DFT results

[r2SCAN+rVV10] Al4Sb3As (R-3m, No. 166): density of states within about 0.2 eV of the Fermi level = 0.395 states/eV per atom
[mBEEF] SnY (Cmcm, No. 63): density of states within about 0.2 eV of the Fermi level = 0.522 states/eV per atom, mean Fermi velocity = 4.826 10⁵ m/s
[hybrid DFT (HSE06)] L12 Pd3Ti, under biaxial strain of -0.75% in the (111) plane (remark: doubtful: the average over energy may be far from the value at the Fermi level itself, and can even change the other way): density of states within about 0.2 eV of the Fermi level = 0.296 states/eV per atom
[rVV10] Cu2HgSnSe3Te (Cm), -0.5% biaxial strain in the (010) plane: density of states within about 0.2 eV of the Fermi level = 0.090 states/eV per atom
[DFT-LDA] AlIrW6 (Pm-3, No. 200): density of states within about 0.2 eV of the Fermi level = 0.844 states/eV per atom
[DFT (r2SCAN)] GaInAsSb (P4mm, No. 99): density of states within about 0.2 eV of the Fermi level = 0.342 states/eV per atom, mean Fermi velocity = 8.461 10⁵ m/s, Drude plasma energy (mean over directions) = 5.406 eV, Drude plasma energy (in the basal plane) = 6.460 eV, Drude plasma energy (along c) = 2.052 eV, resistivity times mean free path, ρλ (mean over directions) = 16.43 10⁻¹⁶ Ω m²
[AM05] AlSr2O4 (I4/mmm, No. 139) (remark: doubtful: the average over energy may be far from the value at the Fermi level itself, and can even change the other way): density of states within about 0.2 eV of the Fermi level = 1.047 states/eV per atom
[OFR2] Mg3Zr2 (R-3m), +2% biaxial strain in the (0001) plane: density of states within about 0.2 eV of the Fermi level = 0.661 states/eV per atom, energy relative to the unstrained cell = 6.431 meV/atom, mean in-plane stress, positive in tension = 2.435 GPa